Relaxed structures from a DFT study of the N vacancy at the perfect basal screw dislocation in GaN (P63mc)

They can include metastable forms and reference structures, such as a clean host or a free molecule. Learned potentials proposed many of the starting structures, and made any amorphous part.

The defect in the dipole's cell (Ga288N287, charge +1), relaxed in r2SCAN:
575
Lattice="16.6421 -15.5336 1.5917 16.5744 15.5336 -1.592 0 0 12.7345" pbc="T T T"
N 23.268 7.443 -0.686
Ga 10.366 8.084 -0.626
N 12.207 7.451 -0.475
Ga 21.43 8.093 -0.516
N 21.437 10.045 -0.494
Ga 12.21 10.67 -0.487
N 21.428 4.876 -0.407
Ga 12.221 5.501 -0.417
N 17.737 7.46 -0.408
Ga 15.897 8.094 -0.399
N 15.9 10.044 -0.401
Ga 17.739 10.682 -0.396
N 15.904 4.865 -0.315
Ga 17.739 5.511 -0.325
N 17.735 12.634 -0.321
Ga 15.895 13.267 -0.296
N 12.206 2.259 -0.186
Ga 21.401 2.926 -0.247
N 17.722 2.271 -0.138
Ga 15.892 2.918 -0.147
N 15.926 -0.327 0.132
Ga 17.756 0.328 0.111
N 21.442 -0.322 0.201
Ga 12.241 0.317 0.181
N 3.862 2.276 0.209
Ga 29.742 2.911 0.195
N 17.769 -2.907 0.325
Ga 15.935 -2.269 0.302
Ga 23.251 0.35 0.275
N 25.999 2.248 0.349
N 12.251 -2.923 0.387
Ga 21.462 -2.27 0.42
N 10.433 -0.327 0.378
Ga 10.412 -2.268 0.533
N 23.295 -2.895 0.629
Ga 7.612 2.903 0.563
N 7.614 4.852 0.611
Ga 26.048 5.488 0.629
N 10.411 -5.501 0.651
Ga 23.308 -4.849 0.655
N 27.011 -5.498 0.941
Ga 6.7 -4.848 0.94
Ga 24.2 8.085 0.884
N 6.693 -2.893 0.965
Ga 24.215 2.903 1.032
N 24.219 4.853 0.982
Ga 9.445 5.49 0.965
N 9.431 7.443 0.951
Ga 27.02 -2.269 1.062
N 20.5 7.462 1.091
Ga 13.134 8.088 1.125
N 13.137 10.037 1.111
Ga 20.505 10.68 1.115
N 28.853 -2.916 1.204
Ga 4.855 -2.271 1.176
N 27.036 -0.324 1.217
N 9.395 2.246 1.242
N 13.147 4.858 1.198
Ga 20.499 5.514 1.186
N 14.975 7.454 1.193
Ga 18.66 8.097 1.177
N 18.665 10.047 1.187
Ga 14.975 10.677 1.193
Ga 6.646 0.35 1.32
N 18.663 4.872 1.272
Ga 14.982 5.505 1.264
N 14.974 12.627 1.28
Ga 18.659 13.268 1.279
N 4.84 -0.319 1.392
Ga 28.847 0.317 1.414
N 20.467 2.274 1.385
Ga 13.136 2.913 1.397
Ga 18.645 2.923 1.432
N 32.536 -0.315 1.457
Ga 1.149 0.328 1.482
N 14.969 2.267 1.459
N 15.002 -13.259 1.724
N 18.683 -0.317 1.728
Ga 14.999 0.322 1.71
Ga 20.509 0.341 1.745
Ga 18.682 -12.614 1.753
N 13.177 -0.326 1.788
N 28.811 2.264 1.777
Ga 4.797 2.924 1.841
N 18.699 -10.661 1.912
Ga 15.013 -10.035 1.923
N 15.01 -2.914 1.903
Ga 18.695 -2.263 1.911
Ga 26.983 2.906 1.944
N 13.18 -10.673 1.987
Ga 20.538 -10.024 2
N 15.009 -8.08 1.992
Ga 18.7 -7.443 2.012
N 18.696 -5.491 1.998
Ga 15.005 -4.857 1.997
N 20.528 -2.904 2.011
Ga 13.17 -2.27 1.955
N 24.292 -0.313 2.019
Ga 9.446 0.319 1.961
N 6.592 2.242 2.027
N 20.535 -8.074 2.096
Ga 13.166 -7.451 2.062
N 13.175 -5.502 2.074
Ga 20.54 -4.854 2.074
N 9.465 -8.091 2.234
N 9.468 -2.909 2.166
Ga 24.248 -2.256 2.231
N 26.995 4.851 2.18
Ga 6.666 5.488 2.193
Ga 24.238 -7.449 2.302
N 24.239 -5.494 2.269
Ga 9.473 -4.858 2.259
N 7.638 -5.494 2.508
Ga 26.08 -4.856 2.519
Ga 7.641 -2.257 2.546
N 23.269 7.444 2.497
N 26.069 -2.906 2.612
N 10.389 4.85 2.597
Ga 23.269 5.489 2.585
Ga 10.366 8.083 2.558
N 12.206 7.45 2.709
Ga 21.431 8.093 2.668
N 21.438 10.045 2.69
Ga 12.209 10.67 2.697
N 3.923 -2.9 2.767
Ga 29.778 -2.271 2.823
N 7.691 -0.313 2.758
Ga 26.052 0.318 2.817
N 23.196 2.241 2.752
Ga 10.379 2.907 2.832
N 21.428 4.877 2.777
Ga 12.22 5.501 2.766
N 17.737 7.459 2.776
Ga 15.897 8.094 2.785
N 15.9 10.043 2.783
Ga 17.738 10.682 2.788
Ga 21.401 2.927 2.937
N 15.904 4.864 2.869
Ga 17.739 5.51 2.859
N 17.735 12.633 2.862
Ga 15.895 13.267 2.887
N 2.078 -0.313 3.049
N 29.783 -0.321 2.99
Ga 3.903 0.338 3.033
N 12.206 2.261 2.999
N 17.723 2.274 3.046
Ga 15.892 2.917 3.036
Ga 31.607 0.322 3.067
N 17.758 -13.257 3.323
Ga 15.926 -12.621 3.331
N 15.928 -0.321 3.319
Ga 17.756 0.331 3.295
N 21.443 -0.321 3.386
Ga 12.24 0.319 3.364
N 3.862 2.275 3.393
Ga 29.741 2.91 3.378
N 15.939 -10.667 3.499
Ga 17.776 -10.029 3.509
N 17.768 -2.905 3.507
Ga 15.932 -2.266 3.481
Ga 23.251 0.35 3.459
N 25.999 2.248 3.533
N 21.465 -10.658 3.592
Ga 12.25 -10.037 3.603
N 17.772 -8.077 3.593
Ga 15.934 -7.448 3.585
N 15.935 -5.495 3.586
Ga 17.775 -4.853 3.582
N 12.25 -2.921 3.573
Ga 21.464 -2.27 3.603
N 10.432 -0.326 3.562
N 12.241 -8.084 3.66
Ga 21.469 -7.444 3.702
N 21.467 -5.491 3.681
Ga 12.242 -4.866 3.673
Ga 10.413 -2.268 3.717
Ga 7.612 2.902 3.746
Ga 10.397 -7.453 3.812
N 10.408 -5.501 3.838
Ga 23.309 -4.849 3.839
N 23.296 -2.895 3.813
N 7.614 4.852 3.795
Ga 26.049 5.488 3.812
N 23.303 -8.091 3.873
N 27.01 -5.498 4.125
Ga 6.702 -4.848 4.124
N 6.694 -2.894 4.149
Ga 9.445 5.49 4.148
N 9.43 7.443 4.136
Ga 24.2 8.084 4.068
Ga 27.02 -2.269 4.246
Ga 24.215 2.903 4.215
N 24.22 4.853 4.166
N 20.5 7.462 4.274
Ga 13.135 8.088 4.308
N 13.137 10.037 4.294
Ga 20.505 10.681 4.298
N 28.852 -2.916 4.388
Ga 4.855 -2.271 4.359
N 27.036 -0.324 4.401
N 9.395 2.246 4.426
N 13.147 4.859 4.382
Ga 14.982 5.505 4.447
Ga 20.499 5.514 4.37
N 14.975 7.455 4.376
Ga 18.66 8.097 4.36
N 18.665 10.047 4.37
Ga 14.975 10.677 4.376
Ga 6.646 0.349 4.503
N 18.663 4.872 4.457
N 14.974 12.628 4.463
Ga 18.659 13.269 4.462
N 4.84 -0.319 4.575
N 32.536 -0.314 4.641
Ga 28.847 0.317 4.597
N 14.969 2.269 4.644
N 20.467 2.274 4.569
Ga 13.136 2.914 4.581
Ga 18.645 2.924 4.616
Ga 1.149 0.329 4.666
N 15.001 -13.26 4.909
Ga 18.682 -12.615 4.936
N 18.684 -0.317 4.913
Ga 15 0.324 4.893
Ga 20.509 0.341 4.928
N 13.177 -0.325 4.972
N 28.811 2.265 4.961
Ga 4.797 2.924 5.024
N 18.699 -10.661 5.095
Ga 15.014 -10.035 5.102
N 15.01 -2.913 5.092
Ga 13.17 -2.269 5.137
Ga 18.695 -2.263 5.088
Ga 9.447 0.319 5.144
Ga 26.983 2.906 5.127
N 13.18 -10.673 5.171
Ga 20.538 -10.024 5.182
N 15.009 -8.079 5.178
Ga 13.166 -7.451 5.244
Ga 18.7 -7.443 5.189
N 18.696 -5.491 5.184
Ga 15.005 -4.857 5.172
N 20.528 -2.904 5.195
N 24.292 -0.313 5.203
N 6.592 2.242 5.21
N 20.535 -8.074 5.279
N 13.176 -5.501 5.261
Ga 20.54 -4.854 5.255
N 9.466 -8.091 5.419
Ga 9.474 -4.858 5.444
N 9.468 -2.909 5.351
Ga 24.247 -2.257 5.415
N 26.996 4.851 5.364
Ga 6.666 5.488 5.377
Ga 24.237 -7.45 5.486
N 24.238 -5.494 5.455
N 7.639 -5.494 5.694
Ga 26.079 -4.857 5.704
Ga 7.641 -2.257 5.73
N 23.268 7.443 5.681
Ga 10.366 8.084 5.741
N 26.068 -2.906 5.796
N 10.389 4.85 5.781
Ga 23.269 5.489 5.768
N 7.691 -0.313 5.942
N 23.195 2.241 5.936
Ga 12.22 5.501 5.95
N 12.206 7.451 5.893
Ga 21.43 8.093 5.851
N 21.437 10.046 5.873
Ga 12.209 10.67 5.881
N 3.923 -2.9 5.951
Ga 29.778 -2.271 6.007
Ga 26.052 0.318 6.001
Ga 10.379 2.907 6.016
N 21.428 4.877 5.96
Ga 17.739 5.511 6.042
N 17.737 7.46 5.959
Ga 15.897 8.094 5.968
N 15.9 10.044 5.966
Ga 17.738 10.683 5.971
N 17.735 12.634 6.046
Ga 21.401 2.927 6.12
N 15.904 4.865 6.053
Ga 15.895 13.268 6.07
N 2.078 -0.312 6.232
N 29.783 -0.32 6.174
Ga 3.903 0.339 6.216
N 12.206 2.26 6.183
N 17.722 2.273 6.231
Ga 15.892 2.919 6.22
Ga 31.607 0.323 6.25
N 17.757 -13.255 6.507
Ga 15.926 -12.619 6.514
N 15.928 -0.322 6.505
Ga 12.241 0.318 6.547
Ga 17.757 0.331 6.478
N 21.443 -0.321 6.57
Ga 23.251 0.35 6.643
N 3.861 2.277 6.577
Ga 29.742 2.912 6.561
N 15.938 -10.662 6.684
Ga 17.777 -10.029 6.69
N 17.768 -2.906 6.69
Ga 15.935 -2.265 6.66
N 10.433 -0.326 6.746
N 25.998 2.249 6.717
N 21.464 -10.657 6.776
Ga 12.25 -10.037 6.784
N 12.243 -8.083 6.845
N 17.772 -8.076 6.776
Ga 15.938 -7.45 6.761
N 15.938 -5.497 6.786
Ga 17.777 -4.849 6.759
N 12.251 -2.921 6.759
Ga 21.462 -2.27 6.785
Ga 21.468 -7.445 6.885
N 21.46 -5.491 6.868
Ga 12.244 -4.863 6.851
Ga 10.412 -2.268 6.901
Ga 7.612 2.903 6.93
Ga 10.396 -7.454 6.996
N 10.414 -5.501 7.026
Ga 23.308 -4.849 7.024
N 23.294 -2.895 6.998
N 7.614 4.853 6.979
Ga 26.047 5.488 6.996
N 23.301 -8.091 7.057
N 27.01 -5.498 7.308
Ga 6.7 -4.848 7.307
N 6.692 -2.893 7.332
N 24.219 4.852 7.35
Ga 9.446 5.49 7.332
N 9.431 7.443 7.319
Ga 24.198 8.084 7.251
Ga 27.02 -2.268 7.429
Ga 24.215 2.903 7.399
Ga 4.854 -2.27 7.543
N 20.5 7.462 7.458
Ga 13.135 8.089 7.492
Ga 18.66 8.098 7.544
N 13.137 10.037 7.478
Ga 20.504 10.681 7.481
N 28.852 -2.916 7.572
N 27.036 -0.323 7.584
N 9.395 2.246 7.61
N 13.147 4.86 7.565
N 18.663 4.873 7.64
Ga 14.982 5.506 7.631
Ga 20.499 5.514 7.553
N 14.975 7.455 7.56
N 18.664 10.048 7.554
Ga 14.975 10.678 7.559
N 14.974 12.628 7.647
Ga 18.659 13.269 7.646
Ga 6.646 0.35 7.687
N 4.84 -0.318 7.759
N 32.536 -0.313 7.825
Ga 1.149 0.329 7.849
Ga 28.847 0.318 7.78
N 14.969 2.27 7.827
N 20.466 2.273 7.753
Ga 13.135 2.915 7.764
Ga 18.645 2.925 7.799
N 15.001 -13.258 8.092
Ga 18.681 -12.613 8.12
N 18.682 -0.321 8.098
Ga 14.999 0.328 8.075
Ga 20.509 0.34 8.112
N 28.811 2.267 8.144
N 13.18 -0.329 8.156
Ga 4.797 2.925 8.208
N 18.698 -10.655 8.28
Ga 15.016 -10.037 8.288
Ga 14.999 -4.853 8.342
N 15.014 -2.923 8.282
Ga 13.163 -2.27 8.325
Ga 18.693 -2.265 8.268
Ga 9.446 0.32 8.328
Ga 26.982 2.906 8.311
N 13.183 -10.667 8.354
Ga 20.539 -10.024 8.366
N 15.012 -8.059 8.367
Ga 13.158 -7.455 8.43
Ga 18.7 -7.446 8.367
N 18.679 -5.493 8.371
Ga 20.543 -4.852 8.443
N 20.523 -2.905 8.381
N 24.293 -0.313 8.386
N 6.592 2.243 8.394
N 20.532 -8.072 8.464
N 13.188 -5.503 8.455
N 9.466 -2.908 8.534
N 26.995 4.851 8.548
N 9.464 -8.092 8.601
N 24.239 -5.494 8.637
Ga 9.47 -4.857 8.627
Ga 24.248 -2.256 8.599
Ga 6.667 5.488 8.56
Ga 24.238 -7.449 8.669
N 7.637 -5.494 8.877
Ga 26.08 -4.856 8.887
Ga 7.639 -2.256 8.914
N 23.268 7.443 8.865
Ga 10.366 8.084 8.925
N 26.068 -2.906 8.98
N 10.39 4.85 8.964
Ga 23.269 5.489 8.952
Ga 21.43 8.093 9.035
N 3.923 -2.9 9.134
N 7.691 -0.312 9.125
N 23.195 2.241 9.12
N 21.427 4.876 9.144
Ga 12.22 5.502 9.133
N 12.206 7.451 9.076
N 17.737 7.46 9.143
N 15.9 10.044 9.15
N 21.437 10.046 9.056
Ga 12.21 10.67 9.064
Ga 29.778 -2.27 9.19
Ga 26.052 0.318 9.185
Ga 10.379 2.907 9.2
N 15.904 4.866 9.236
Ga 17.739 5.512 9.226
Ga 15.897 8.094 9.152
Ga 17.738 10.683 9.155
N 17.735 12.634 9.229
Ga 21.4 2.926 9.304
Ga 15.896 13.268 9.254
N 2.078 -0.312 9.415
N 29.783 -0.319 9.357
Ga 3.903 0.34 9.4
Ga 31.607 0.323 9.434
N 12.207 2.259 9.366
N 17.722 2.274 9.414
Ga 15.892 2.92 9.404
N 17.757 -13.254 9.69
Ga 15.926 -12.621 9.698
N 15.928 -0.318 9.686
Ga 12.241 0.318 9.732
Ga 17.757 0.334 9.662
Ga 29.742 2.912 9.746
Ga 15.93 -2.253 9.848
N 21.443 -0.321 9.753
Ga 23.252 0.35 9.827
N 3.861 2.278 9.76
N 15.938 -10.661 9.866
Ga 17.774 -10.032 9.875
Ga 17.786 -4.852 9.949
N 12.246 -2.921 9.94
N 17.755 -2.92 9.876
N 10.433 -0.326 9.929
N 25.998 2.248 9.9
N 21.465 -10.656 9.96
Ga 12.248 -10.038 9.969
N 12.239 -8.084 10.027
N 17.764 -8.055 9.961
Ga 15.931 -7.464 9.954
N 21.464 -5.491 10.048
Ga 12.235 -4.862 10.041
Ga 21.463 -2.269 9.97
Ga 21.469 -7.445 10.069
Ga 10.408 -2.266 10.085
Ga 7.612 2.903 10.113
N 23.301 -8.091 10.24
Ga 10.392 -7.454 10.18
N 10.408 -5.502 10.206
Ga 23.311 -4.848 10.207
N 23.294 -2.895 10.18
N 7.614 4.853 10.163
Ga 26.047 5.488 10.18
Ga 24.198 8.084 10.435
N 27.011 -5.498 10.492
Ga 6.7 -4.848 10.49
N 6.692 -2.893 10.516
N 24.219 4.852 10.533
Ga 9.446 5.49 10.516
N 9.431 7.443 10.503
Ga 27.02 -2.268 10.613
Ga 24.215 2.903 10.583
N 20.5 7.462 10.641
Ga 4.854 -2.27 10.726
N 13.147 4.859 10.749
Ga 20.499 5.514 10.737
N 14.975 7.455 10.744
Ga 13.135 8.089 10.676
Ga 18.66 8.098 10.728
N 13.137 10.037 10.662
N 18.664 10.048 10.738
Ga 14.975 10.678 10.743
Ga 20.504 10.681 10.665
N 28.852 -2.916 10.755
N 27.036 -0.323 10.768
N 9.395 2.246 10.793
N 18.663 4.872 10.824
Ga 14.982 5.506 10.815
N 14.974 12.628 10.83
Ga 18.659 13.269 10.829
N 4.84 -0.318 10.942
Ga 6.646 0.35 10.87
N 20.465 2.272 10.936
Ga 13.135 2.914 10.948
N 32.536 -0.313 11.008
Ga 1.149 0.329 11.033
Ga 28.847 0.318 10.964
N 14.969 2.27 11.01
Ga 18.645 2.925 10.984
N 15.002 -13.257 11.275
Ga 18.681 -12.612 11.303
N 13.181 -0.331 11.339
N 18.681 -0.323 11.276
Ga 14.999 0.328 11.261
Ga 20.509 0.339 11.296
N 28.811 2.266 11.327
N 15.017 -2.93 11.445
Ga 4.797 2.925 11.392
N 13.182 -10.667 11.537
N 18.697 -10.653 11.46
Ga 15.015 -10.038 11.47
Ga 20.539 -10.023 11.55
N 15.012 -8.061 11.538
N 18.678 -5.492 11.544
Ga 13.165 -2.273 11.504
Ga 18.693 -2.266 11.465
Ga 9.446 0.32 11.512
Ga 26.983 2.906 11.495
N 20.532 -8.071 11.645
Ga 13.157 -7.454 11.612
Ga 18.7 -7.445 11.568
N 13.185 -5.504 11.614
Ga 15.003 -4.86 11.557
Ga 20.543 -4.852 11.621
N 20.525 -2.905 11.561
N 24.292 -0.313 11.57
N 6.592 2.243 11.577
N 9.466 -2.908 11.717
N 26.995 4.851 11.731
Ga 6.666 5.488 11.744
N 9.464 -8.092 11.786
N 24.239 -5.494 11.82
Ga 9.47 -4.857 11.81
Ga 24.248 -2.256 11.782
Ga 24.238 -7.449 11.853
N 7.636 -5.494 12.06
Ga 26.08 -4.856 12.071
Ga 7.64 -2.256 12.098
N 10.39 4.849 12.148
Ga 23.269 5.489 12.136
N 26.069 -2.906 12.163
N 3.923 -2.9 12.318
N 7.69 -0.312 12.309
N 23.195 2.241 12.303
Ga 29.778 -2.271 12.374
Ga 26.052 0.318 12.368
Ga 10.38 2.907 12.383
N 29.783 -0.32 12.541
N 2.078 -0.313 12.599
Ga 3.903 0.339 12.583
Ga 31.608 0.322 12.618
N 17.758 -13.253 12.873
Ga 15.926 -12.619 12.882
N 15.937 -10.661 13.048
N 21.464 -10.656 13.143
Ga 17.777 -10.029 13.063
N 17.772 -8.076 13.145
Ga 15.938 -7.45 13.144
N 15.938 -5.497 13.122
Ga 17.778 -4.85 13.14
Ga 12.249 -10.037 13.155
N 12.242 -8.083 13.21
N 21.461 -5.491 13.228
Ga 12.243 -4.864 13.229
Ga 21.468 -7.445 13.254
N 23.302 -8.091 13.423
Ga 10.395 -7.454 13.363
